Calculated properties

Si–O bond cleavage in Si(OSiH$_3$)F$_2$-OSiH$_3$ (a cluster model of SiO$_2$) by H$_2$O$_2$ in aqueous solution with the reagent's O–O bond left intact, 3 further explicit waters, etchant at 1 mol/L, associative path by PBE0-D3(BJ)/SMD//B3LYP-D4 (remark: this method missed its lab check) → Δ‡G at 25 °C (greatest increase from the reactants or any preceding local minimum) 77.8 kJ mol⁻¹, log10 k (Eyring, per bond, k in s⁻¹, 25 °C, 1 M etchant) -0.8
aqueous reaction of HF with Si(OH)3–NHSi(OH)3 (a molecular model of silicon nitride) to cleave the Si–N linkage, microsolvated by 3 extra waters, 1 mol/L etchant, associative route by r²SCAN-D4/SMD//B3LYP-D4 (remark: this method missed its lab check; ωB97M-V's Si-N barriers are far below those from measured etch rates) → Δ‡G at 25 °C (greatest increase from the reactants or any preceding local minimum) 35.1 kJ mol⁻¹, log10 k (Eyring, per bond, k in s⁻¹, 25 °C, 1 M etchant) 6.7
hydrolysis of the In–P bond in the InP cluster model In(OH)$_2$(H$_2$O)-PH$_2$ by H2O in aqueous solution, 1 further explicit water, in pure water, hydrolysis by ωB97M-V/SMD//B3LYP-D4 (remark: this method missed its lab check; the metal has fewer neighbors than in many solids, so may react far more easily than its film; the metal may hold too few waters; ωB97M-V's barriers on metals are below measured ones) → Δ‡G at 25 °C (greatest increase from the reactants or any preceding local minimum) 98.9 kJ mol⁻¹, log10 of the per-bond transition state theory rate in s⁻¹ at 25 °C in pure H2O -4.5
the aqueous cleavage of the Si-O bond of Si(CH3)3-OSiH3 (a cluster model of a low-k organosilicate) by HCl, 3 further explicit waters, etchant at 1 mol/L, its parts already together, direct path with no adduct by ωB97M-V/C-PCM//B3LYP-D4 (remark: this method missed its lab check) → Δ‡G at 25 °C (greatest increase from the reactants or any preceding local minimum) 86.8 kJ mol⁻¹, log10 of the Eyring rate constant per bond (s⁻¹) at 25 °C and 1 M preassociated etchant -2.4
reaction of the In$_2$O$_3$ model cluster In(OH)$_2$(H$_2$O)-OIn(OH)$_2$(H$_2$O) with two molecules of HF in water that breaks the In–O bond, 3 further explicit waters, etchant at 1 mol/L, its parts already together, an alternative to the lowest path found, a path on which the metal first binds the new group by r²SCAN-D4/SMD//B3LYP-D4 (remark: this method missed its lab check; the metal has fewer neighbors than in many solids, so may react far more easily than its film; the metal may hold too few waters; ωB97M-V's barriers on metals are below measured ones; forms with a further bridge, which can be much lower, were left out) → Δ‡G at 25 °C (greatest increase from the reactants or any preceding local minimum) 39.5 kJ mol⁻¹
Si nitride Si-N scission by HCl (Si(NHSiH$_3$)$_3$-NH$_2$ cluster, aqueous phase), 3 further explicit waters, etchant at 1 mol/L, its parts already together, an alternative to the lowest path found, direct path with no adduct by LC-ωPBE-D3(BJ)/SMD//B3LYP-D4 (remark: this method missed its lab check; ωB97M-V's Si-N barriers are far below those from measured etch rates) → Δ‡G at 25 °C (greatest increase from the reactants or any preceding local minimum) 62.5 kJ mol⁻¹
silicon–hydrogen bond cleavage by the HF$_2$⁻ ion in water for silicon modeled as a Si(SiH$_3$)$_2$(OH)-H cluster, 3 further explicit waters, etchant at 1 mol/L, associative path by LC-ωPBE-D3(BJ)/SMD//B3LYP-D4 (remark: this method missed its lab check) → Δ‡G at 25 °C (greatest increase from the reactants or any preceding local minimum) 59.7 kJ mol⁻¹, log10 k (Eyring, per bond, k in s⁻¹, 25 °C, 1 M etchant) 2.3
the aqueous cleavage of the In-O bond of In(OH)F(H2O)-OIn(OH)2(H2O) (a cluster model of In2O3) by HF, 3 further explicit waters, etchant at 1 mol/L, a path on which the metal first binds the new group by ωB97M-V/C-PCM//B3LYP-D4 (remark: this method missed its lab check; the metal has fewer neighbors than in many solids, so may react far more easily than its film; the metal may hold too few waters; ωB97M-V's barriers on metals are below measured ones; forms with a further bridge, which can be much lower, were left out) → Δ‡G at 25 °C (greatest increase from the reactants or any preceding local minimum) 51.3 kJ mol⁻¹, log10 k (Eyring, per bond, k in s⁻¹, 25 °C, 1 M etchant) 3.8
the aqueous cleavage of the In-O bond of In(OH)2(H2O)-OSn(OH)3 (a cluster model of an oxide of In, Ga, Zn or Sn, such as IGZO or ITO) by acid hydrolysis with H3O⁺, 3 further explicit waters, etchant at 1 mol/L, hydrolysis by ωB97M-V/C-PCM//B3LYP-D4 (remark: this method missed its lab check; the metal has fewer neighbors than in many solids, so may react far more easily than its film; the metal may hold too few waters; ωB97M-V's barriers on metals are below measured ones; forms with a further bridge, which can be much lower, were left out) → Δ‡G at 25 °C (greatest increase from the reactants or any preceding local minimum) 68.5 kJ mol⁻¹, log10 k (Eyring, per bond, k in s⁻¹, 25 °C, 1 M etchant) 0.8
H$_2$O$_2$-driven Si–Ge bond oxidation involving H$_3$O⁺ in aqueous medium for a cluster mimicking SiGe (SiH$_2$(GeH$_3$)-GeH$_3$), 3 further explicit waters, etchant at 1 mol/L, its parts already together, one-step oxidation by LC-ωPBE-D3(BJ)/SMD//B3LYP-D4 (remark: this method missed its lab check; ωB97M-V's barriers for Ge and SiGe are far above those from measured etch rates) → Δ‡G at 25 °C (greatest increase from the reactants or any preceding local minimum) 149.2 kJ mol⁻¹, log10 of the Eyring rate constant per bond (s⁻¹) at 25 °C and 1 M preassociated etchant -13.4
aqueous cleavage of the Si-O bond of Si(CH(CH3)2)(OH)2-OSiH3 (a cluster model of a low-k film or a silane's monolayer) by OH⁻, 3 further explicit waters, etchant at 1 mol/L, associative path by PBE0-D3(BJ)/SMD//B3LYP-D4 (remark: this method missed its lab check) → Δ‡G at 25 °C (greatest increase from the reactants or any preceding local minimum) 64.4 kJ mol⁻¹, log10 k (Eyring, per bond, k in s⁻¹, 25 °C, 1 M etchant) 1.5
the aqueous oxidation of the Si-H bond of Si(GeH3)2(OH)-H (a cluster model of SiGe) by H2O2, 3 further explicit waters, etchant at 1 mol/L, an alternative to the lowest path found, multistep oxidation by ωB97M-V/C-PCM//B3LYP-D4 (remark: this method missed its lab check; probably too high, as this functional overestimates saddles with a long O-O bond) → Δ‡G at 25 °C (greatest increase from the reactants or any preceding local minimum) 130.0 kJ mol⁻¹
the aqueous cleavage of the Si-O bond of Si(OH)3-OAl(OH)3⁻ (a cluster model of a silicate of Al) by HF2⁻, 3 further explicit waters, etchant at 1 mol/L, associative path by ωB97M-V/C-PCM//B3LYP-D4 (remark: this method missed its lab check; continuum solvation is poor at so high a charge; the metal has fewer neighbors than in many solids, so may react far more easily than its film; the metal may hold too few waters; forms with a further bridge, which can be much lower, were left out) → Δ‡G at 25 °C (greatest increase from the reactants or any preceding local minimum) 58.8 kJ mol⁻¹, log10 k (Eyring, per bond, k in s⁻¹, 25 °C, 1 M etchant) 2.5
Si-O hydrolysis aided by H2NCH2CH2NH2 (aqueous, SiO$_2$ modeled as the cluster Si(OH)$_3$-OSi(OH)$_3$), 3 further explicit waters, etchant at 1 mol/L, associative path by ωB97M-V/C-PCM//B3LYP-D4 (remark: this method missed its lab check) → Δ‡G at 25 °C (greatest increase from the reactants or any preceding local minimum) 43.4 kJ mol⁻¹, log10 k (Eyring, per bond, k in s⁻¹, 25 °C, 1 M etchant) 5.2
the aqueous cleavage of the Si-C bond of Si(OH)3-CH3 (a cluster model of a low-k organosilicate) by HF, 3 further explicit waters, etchant at 1 mol/L, a second alternative to the lowest path found, dissociative path by r²SCAN-D4/SMD//B3LYP-D4 (remark: this method missed its lab check; rough, as a constrained structure stands in for a saddle) → Δ‡G at 25 °C (greatest increase from the reactants or any preceding local minimum) 159.9 kJ mol⁻¹
the aqueous cleavage of the Si-Si bond of SiHF2-SiH3 (a cluster model of silicon) by F⁻, 3 further explicit waters, etchant at 1 mol/L, an alternative to the lowest path found, associative path by ωB97M-V/SMD//B3LYP-D4 (remark: this method missed its lab check) → Δ‡G at 25 °C (greatest increase from the reactants or any preceding local minimum) 75.6 kJ mol⁻¹
neutral hydrolysis of the Ge–N bond of Ge(OH)$_3$-NH$_2$ (a model cluster for the oxidized germanium nitride surface) in water, 3 further explicit waters, in pure water, associative path by r²SCAN-D4/SMD//B3LYP-D4 (remark: this method missed its lab check) → Δ‡G at 25 °C (greatest increase from the reactants or any preceding local minimum) 23.7 kJ mol⁻¹, log10 of the per-bond transition state theory rate in s⁻¹ at 25 °C in pure H2O 8.6
hydrolysis of the Si–O bond in the SiO$_2$ cluster model SiF$_3$-OSi(OH)F$_2$ by H2O in aqueous solution, 3 further explicit waters, in pure water, associative path by ωB97M-V/SMD//B3LYP-D4 (remark: this method missed its lab check) → Δ‡G at 25 °C (greatest increase from the reactants or any preceding local minimum) 26.3 kJ mol⁻¹, log10 of the per-bond transition state theory rate in s⁻¹ at 25 °C in pure H2O 8.2
the aqueous cleavage of the Si-O bond of SiF3-OSi(OSiH3)3 (a cluster model of SiO2) by HF with H3O⁺, 3 further explicit waters, etchant at 1 mol/L, its parts already together, associative path by LC-ωPBE-D3(BJ)/SMD//B3LYP-D4 (remark: this method missed its lab check) → Δ‡G at 25 °C (greatest increase from the reactants or any preceding local minimum) 52.1 kJ mol⁻¹, log10 of the Eyring rate constant per bond (s⁻¹) at 25 °C and 1 M preassociated etchant 3.7
aqueous cleavage of the Si-O bond of SiF-O at a corner of the cage Si4O6, whose other corners bear H (a cluster model of SiO2) by OH⁻, 3 further explicit waters, etchant at 1 mol/L, associative path by ωB97M-V/C-PCM//B3LYP-D4 (remark: this method missed its lab check) → Δ‡G at 25 °C (greatest increase from the reactants or any preceding local minimum) 41.2 kJ mol⁻¹, log10 k (Eyring, per bond, k in s⁻¹, 25 °C, 1 M etchant) 5.6
H$_3$PO$_4$-mediated Ti–O bond scission in the TiO$_2$ model cluster Ti(OH)$_2$F-OTi(OH)$_3$ in water, 3 further explicit waters, etchant at 1 mol/L, an alternative to the lowest path found, a path on which the metal first binds the new group by r²SCAN-D4/SMD//B3LYP-D4 (remark: this method missed its lab check; rough, as a constrained structure stands in for a saddle; the metal has fewer neighbors than in many solids, so may react far more easily than its film; the metal may hold too few waters; ωB97M-V's barriers on metals are below measured ones; forms with a further bridge, which can be much lower, were left out) → Δ‡G at 25 °C (greatest increase from the reactants or any preceding local minimum) 55.4 kJ mol⁻¹
Si–O bond cleavage by aqueous HF$_2$⁻ in the low-k organosilicate cluster model Si(CH$_3$)(OH)$_2$-OH, 3 further explicit waters, etchant at 1 mol/L, associative path by ωB97M-V/SMD//B3LYP-D4 (remark: this method missed its lab check) → Δ‡G at 25 °C (greatest increase from the reactants or any preceding local minimum) 63.6 kJ mol⁻¹, log10 k (Eyring, per bond, k in s⁻¹, 25 °C, 1 M etchant) 1.7, per-bond log_10(k$_{TST}$/L mol⁻¹ s⁻¹) at 25 °C in the dilute limit 1.7
Si–Si bond cleavage by water in the Si cluster model Si(SiH$_3$)$_2$(OH)-SiH$_3$ in the aqueous phase, 3 further explicit waters, in pure water, an alternative to the lowest path found, direct path with no adduct by LC-ωPBE-D3(BJ)/SMD//B3LYP-D4 (remark: this method missed its lab check) → Δ‡G at 25 °C (greatest increase from the reactants or any preceding local minimum) 123.1 kJ mol⁻¹
aqueous-phase H$_2$O$_2$/HCl oxidation of the Si–Si bond in a SiH$_2$(SiH$_3$)-SiH$_3$ cluster representing silicon, 3 further explicit waters, etchant at 1 mol/L, its parts already together, one-step oxidation by r²SCAN-D4/SMD//B3LYP-D4 (remark: this method missed its lab check) → Δ‡G at 25 °C (greatest increase from the reactants or any preceding local minimum) 90.3 kJ mol⁻¹, log10 of the Eyring rate constant per bond (s⁻¹) at 25 °C and 1 M preassociated etchant -3.0